SCAN+rVV10 gives a neutral Al-on-Cu antisite (next to 4 Al, 6 Cu and 2 Ti) in TiCu2Al [P2/m] (36-atom cell) a D(E) averaged from about 0.4 eV below to about 0.4 eV above EF of 0.756 states/eV per atom.